First-principles data

rutile TiO2 with 1 Zr for Ti in 8 formula units, (001) film at 0% biaxial strain, space group C2/m, the ideal rutile cell's axes a ≤ b | PBEsol on r²SCAN+rVV10 geometries (remark: not checked against measurements) | mean Born effective charge of Ti along a 5.99 e | mean Born effective charge of Ti along b 5.99 e | mean Born effective charge of Ti along c 7.37 e | mean Born effective charge of Zr along a 6.01 e | mean Born effective charge of Zr along b 6.01 e | mean Born effective charge of Zr along c 7.17 e
rutile TiO₂, (110) film clamped to the lattice of SnO2, space group Ima2, the ideal rutile cell's axes a ≤ b | PBEsol on r²SCAN+rVV10 geometries (remark: not checked against measurements) | mean Born effective charge of Ti along a 5.86 e | mean Born effective charge of Ti along b 5.86 e | mean Born effective charge of Ti along c 5.85 e | mean Born effective charge of O along a -2.93 e | mean Born effective charge of O along b -2.93 e | mean Born effective charge of O along c -2.92 e
perovskite SrTiO3 with 4 Ca for Sr in 8 formula units, one quasi-random cell, (110) film at -2% biaxial strain, space group Pm, pseudocubic axes a ≤ b | PBEsol on r²SCAN+rVV10 geometries (remark: not checked against measurements; for one orientation of the dopants) | mean Born effective charge of Ti along a 6.79 e | mean Born effective charge of Ti along b 6.04 e | mean Born effective charge of Ti along c 6.95 e | mean Born effective charge of O along a -3.11 e | mean Born effective charge of O along b -2.87 e | mean Born effective charge of O along c -3.16 e
rutile TiO₂, (110) film strained 50% of the way to the lattice of RhO2, space group Ima2, the ideal rutile cell's axes a ≤ b | PBEsol on r²SCAN+rVV10 geometries (remark: not checked against measurements) | mean Born effective charge of Ti along a 6.40 e | mean Born effective charge of Ti along b 6.40 e | mean Born effective charge of Ti along c 7.56 e | mean Born effective charge of O along a -3.20 e | mean Born effective charge of O along b -3.20 e | mean Born effective charge of O along c -3.78 e
Ba-substituted perovskite SrTiO₃ (3 Ba on Sr sites per 4 formula units), lowest arrangement found, (110) film at +2% biaxial strain, space group Pm, pseudocubic axes a ≤ b | PBEsol on r²SCAN+rVV10 geometries (remark: not checked against measurements; for one orientation of the dopants) | mean Born effective charge of Ti along a 6.15 e | mean Born effective charge of Ti along b 6.15 e | mean Born effective charge of Ti along c 5.69 e | mean Born effective charge of O along a -2.96 e | mean Born effective charge of O along b -2.96 e | mean Born effective charge of O along c -2.82 e
anatase TiO2, (001) film clamped to the lattice of CaRuO3, space group I41/amd, the ideal anatase cell's axes a ≤ b | PBEsol on r²SCAN+rVV10 geometries (remark: not checked against measurements) | mean Born effective charge of Ti along a 6.53 e | mean Born effective charge of Ti along b 6.53 e | mean Born effective charge of Ti along c 5.82 e | mean Born effective charge of O along a -3.26 e | mean Born effective charge of O along b -3.26 e | mean Born effective charge of O along c -2.91 e
rutile TiO2, (100) film at +2% biaxial strain, space group Pnn2, the ideal rutile cell's axes | PBEsol on r²SCAN+rVV10 geometries (remark: not checked against measurements) | mean Born effective charge of Ti along a 6.08 e | mean Born effective charge of Ti along b 6.48 e | mean Born effective charge of Ti along c 7.40 e | mean Born effective charge of O along a -3.04 e | mean Born effective charge of O along b -3.24 e | mean Born effective charge of O along c -3.70 e
TiO₂:Ce (rutile, 2 Ce_Ti in 8 f.u.), one special quasirandom structure, relaxed to zero stress, P1, a ≤ b in the ideal rutile setting | PBEsol on r²SCAN+rVV10 geometries (remark: not checked against measurements; the rutile cell is partly reconstructed) | mean Born effective charge of Ti along a 5.61 e | mean Born effective charge of Ti along b 5.56 e | mean Born effective charge of Ti along c 6.91 e | mean Born effective charge of Ce along a 5.62 e | mean Born effective charge of Ce along b 5.78 e | mean Born effective charge of Ce along c 6.85 e
TiO₂ (anatase, 8 f.u.) with 2 of the Ti sites occupied by Y and 1 of the O sites vacant, lowest-energy configuration found, zero stress, space group P1, axes of the ideal anatase cell with a ≤ b | PBEsol on r²SCAN+rVV10 geometries (remark: not checked against measurements; the anatase cell is probably only metastable; the anatase cell is partly reconstructed) | mean Born effective charge of Ti along a 5.11 e | mean Born effective charge of Ti along b 4.91 e | mean Born effective charge of Ti along c 5.10 e | mean Born effective charge of Y along a 4.27 e | mean Born effective charge of Y along b 3.84 e | mean Born effective charge of Y along c 4.35 e
8-formula-unit anatase TiO₂ supercell with 1 Hf substituted for Ti, (101) film at +2% biaxial strain, space group P1, the ideal anatase cell's axes | PBEsol on r²SCAN+rVV10 geometries (remark: not checked against measurements) | mean Born effective charge of Ti along a 6.60 e | mean Born effective charge of Ti along b 6.15 e | mean Born effective charge of Ti along c 5.52 e | mean Born effective charge of Hf along a 5.91 e | mean Born effective charge of Hf along b 5.65 e | mean Born effective charge of Hf along c 5.75 e
16-formula-unit anatase TiO₂ supercell with 1 Te substituted for Ti, stress-free, space group C2, the ideal anatase cell's axes a ≤ b | PBEsol on r²SCAN+rVV10 geometries (remark: not checked against measurements; functionals give different space groups) | mean Born effective charge of Ti along a 6.58 e | mean Born effective charge of Ti along b 6.58 e | mean Born effective charge of Ti along c 5.78 e | mean Born effective charge of Te along a 6.74 e | mean Born effective charge of Te along b 6.74 e | mean Born effective charge of Te along c 6.43 e
TiO₂ in the rutile structure with Sc on 2 of the Ti sites and Cl on 2 of the O sites in 8 formula units, lowest arrangement found, stress-free, space group Imma, the ideal rutile cell's axes a ≤ b | PBEsol on r²SCAN+rVV10 geometries (remark: not checked against measurements) | mean Born effective charge of Ti along a 5.68 e | mean Born effective charge of Ti along b 5.68 e | mean Born effective charge of Ti along c 6.59 e | mean Born effective charge of Sc along a 4.12 e | mean Born effective charge of Sc along b 4.12 e | mean Born effective charge of Sc along c 5.30 e